Simulation summary

Task: estimate the r²SCAN+rVV10 result for antifluorite cuprous telluride.
Answer: net spin moment 0.00 Bohr magnetons per atom

Q: What does r²SCAN's bands fitted to HSE06's (with spin-orbit coupling) give for Ni<sub>3</sub>Cs<sub>2</sub>S<sub>4</sub> (Fddd, #70) (temperature: 600, bands: hse06, doping: 21)?
A: The signed HSE06+SOC energy gap of the underlying bands (negative = overlap) is 2.44 eV.